Simulation summary

Within rev-vdW-DF2, the band of the symmetric N-H stretch of NH2 bonded to Si (one mode per cell) at the reacting site after the step N-H* + HfI4 → N-HfI3* + HI on β-Si3N4(0001) with NH2 and NH coverages of 6.0 and 6.0 nm⁻² (in-plane cell area of 1.5 nm²) (remark: the product may have lower forms) is found to have an average length of the stretching bonds of 1.022 Å. Within GGA-PBEsol, the band of the C-C stretch of CH3 bonded to C (mixed with the rock of CH3 bonded to N; the highest in wavenumber of 3 such; one mode per cell) at the reacting site after the step Hf(NEtMe)4 → Hf(NEtMe)3* + NEtMe* on clean germanium (100) surface with p(2×2) dimer buckling (in-plane cell area of 1.3 nm²) (remark: another conformer than in r2SCAN+rVV10; the product may have lower forms) is found to have an average length of the stretching bonds of 1.509 Å. Within rev-vdW-DF2, the band of the O-C stretch of CH3 bonded to O (mixed with the Si-O stretch of O bonded to Hf and Si; 2 modes per cell) at the reacting site after the step O-H* + O-Hf(OMe)3* → (O)2Hf(OMe)2* + MeOH (earlier: Hf(OMe)4 monomer binds at O-H and loses OMe as MeOH) on amorphous SiO2 with 4.1 OH/nm² (in-plane cell area of 1.5 nm²) (remark: one small patch, and a learned potential made the glass; the product may have lower forms) is found to have an average length of the stretching bonds of 1.414 Å. Within r²SCAN+rVV10, the band of the C-C stretch of CH bonded to two C and Mo (mixed with the C-C stretch of CH bonded to two C and two Mo; bend of CH bonded to two C and two Mo; one mode per cell) at the reacting site after the step RuCp2 → Ru(C5H5)* + C5H5* on bare Mo(110) (1.1 nm² cell) (remark: the product may have lower forms) is found to have an average length of the stretching bonds of 1.438 Å, a Cartesian interatomic force constant along the bond of 24.1 eV/Å² and a portion of the band attributable to the stated motion of 25 %. Within r²SCAN+rVV10, the band of the Ga-O stretch of O bonded to Ga and W (mixed with the W-O stretch of O bonded to Ga and W; one mode per cell) at the reacting site after the step O-WF5* + H2O → O-WF4(OH)* + HF (earlier: WF6 binds at O-H and loses F as HF) on amorphous InGaZnO4 with 6.9 OH/nm² (in-plane cell area of 1.2 nm²) (remark: one small patch, and a learned potential made the glass; the product may have lower forms) is found to have an average length of the stretching bonds of 1.899 Å and a Cartesian interatomic force constant along the bond of 7.2 eV/Å². Within GGA-PBEsol, the band of the Ge-Si stretch of SiH3 bonded to Ge (one mode per cell) at the reacting site after the step SiH4(g) → SiH3* + H* (at neighbouring atoms of two dimers in one row (bare Ge and bare Ge)) on pristine Si(001)(2×1) (in-plane cell area of 2.4 nm²) (remark: the product may have lower forms) is found to have an average length of the stretching bonds of 2.374 Å. The band of the symmetric Ru-N stretch of NH2 bonded to two Ru (2 modes per cell) at the reacting site after the step N2H4 → NH2* + NH2* (N2H4 dissociates at its N-N bond) on clean Ru(0001) surface (in-plane cell area of 1.0 nm²) was studied in r²SCAN+rVV10 (remark: the product may have lower forms), where its average length of the stretching bonds equals 2.114 Å and its Cartesian interatomic force constant along the bond equals 6.9 eV/Å². Within GGA-PBEsol, the band of the symmetric Ru-C stretch of CH bonded to two C and Ru (one mode per cell) at the reacting site after the step RuCp2 → C10H9Ru* + H* (RuCp2 dissociates at a C-H bond of a ring) on O/Ir(111) at θ = 1/4 ML, fcc hollow sites, (2×2) (in-plane cell area of 1.0 nm²) (remark: the product may have lower forms) is found to have an average length of the stretching bonds of 2.199 Å. The band of the Al-O stretch of O bonded to two Al and Hf (mixed with the Al-O stretch of O bonded to three Al and Hf; one mode per cell) at the reacting site before the step HfCl3* → HfCl2* + Cl* (earlier: HfCl4 dissociates at its bond to Cl) on adsorbate-free (0001) surface of the α polymorph of Al2O3 (in-plane cell area of 1.4 nm²) was studied in rev-vdW-DF2 (remark: other bonds also changed, which the equation doesn't show), where its average length of the stretching bonds equals 1.792 Å. Within r²SCAN+rVV10, the band of the Si-C stretch of CH3 bonded to Si (one mode per cell) at the reacting site after the step SiMe3(NMe2) → SiMe3* + NMe2* on bare W(110) (1.1 nm² cell) (remark: the product may have lower forms) is found to have an average length of the stretching bonds of 1.900 Å and a Cartesian interatomic force constant along the bond of 11.7 eV/Å². Within r²SCAN+rVV10, the band of the Hf-O stretch of O bonded to Hf and Mo (mixed with the Mo-O stretch of O bonded to three Hf and Mo; the higher in wavenumber of 2 such; one mode per cell) at the reacting site after the step O-MoO2Cl* + H2O → O-MoO2(OH)* + HCl (earlier: MoO2Cl2 binds at O-H and loses Cl as HCl) on hydroxylated monoclinic HfO2(-111) slab carrying 2.3 bridging and 2.3 terminal OH groups per square nanometer (in-plane cell area of 1.3 nm²) (remark: the product may have lower forms) is found to have an average length of the stretching bonds of 2.190 Å, a Cartesian interatomic force constant along the bond of 3.0 eV/Å² and a portion of the band attributable to the stated motion of 41 %. The band of the O-H stretch of weakly hydrogen-bonded OH bonded to three La (the higher in wavenumber of 2 such; one mode per cell) at the reacting site after the step O-HfCl3* + H2O → O-HfCl2(OH)* + HCl (earlier: HfCl4 binds at O-H and loses Cl as HCl) on hydroxylated hexagonal La2O3(0001), with 10.0 OH per nm² (1.2 nm² cell) was studied in r²SCAN+rVV10 (remark: one of several forms of this termination; the product may have lower forms), where its average length of the stretching bonds equals 0.966 Å, its Cartesian interatomic force constant along the bond equals 48.1 eV/Å² and its dHB(H···O) equals 2.46 Å. Within GGA-PBEsol, the band of the S-H stretch of weakly hydrogen-bonded SH bonded to Si and Zn (one mode per cell) at the reacting site after the step S-H* + SiMe3(NMe2) → S-SiMe3* + HNMe2 on mixed adlayer of H2S, SH and H on sphalerite-structure ZnS(110), formed by adsorbing one molecule per top-layer Zn and dissociating a third of the molecules (in-plane cell area of 1.2 nm²) (remark: the product may have lower forms) is found to have an average length of the stretching bonds of 1.375 Å.